At the SevenNet-l3i5 (machine-learned potential) level, trigonal Cd5MgS3Se3 [P3m1] shows a formation energy of -0.74 eV/atom.

At the HSE level, cubic TaCoCu4 [F-43m] shows a formation energy of 0.29 eV/atom.

At the GGA-PBEsol level, rhombohedral KRhBr6 [R-3] shows a formation energy of -0.74 eV/atom.

At the HSE level, trigonal Ag4Cu5Al3 [P3m1] shows a formation energy of -0.06 eV/atom.

At the HSE level, monoclinic Ag3ReF7 [Cm] (remark: doubtful: it includes the strain energy of another functional's geometry) shows a formation energy of -1.61 eV/atom.

According to MS-B86bl, Ba4SbTe2Br [I4/mmm] has a formation energy of -1.75 eV/atom.

At the GGA-PBEsol level, tetragonal Cu2SnSiP4 [I-4] shows a formation energy of -0.08 eV/atom.

According to SevenNet-l3i5 (machine-learned potential), tetragonal Ti2FeIr [P4/mmm] has a formation energy of -0.70 eV/atom.

According to HSE, Zr3TaSb2As2 [P-6m2] (remark: doubtful: it includes the strain energy of another functional's geometry) has a formation energy of -0.91 eV/atom.

According to PET-OMat-S (machine-learned potential), tetragonal Pd3Bi [I4/mmm] has a formation energy of -0.24 eV/atom.

According to PET-OMat-S (machine-learned potential), Fe3Co2Pt6Ni [Amm2] has a formation energy of -0.18 eV/atom.

At the PET-MAD-S 1.6 (machine-learned potential) level, orthorhombic KInSe [Cmcm] shows a formation energy of -0.99 eV/atom.